Cd3SnS2Te2 (P4/mmm) | PET-OMat-S (machine-learned potential) | bulk modulus 50 GPa
SnSiGe2 (I-42d), -3% biaxial strain in the (001) plane | PET-MAD-S 1.6 (machine-learned potential) (remark: without LO-TO splitting) | top optical phonon 406 cm⁻¹
ZrGeTe (P4/nmm), -2.4% uniaxial deformation along [001] | PET-OMat-S+D3(BJ) (machine-learned potential) (remark: without LO-TO splitting) | top optical phonon 250 cm⁻¹
NbFeSb (F-43m), +1.5% uniaxial deformation along [001] | DFT (PBEsol) | volume 17.2 Å³ per atom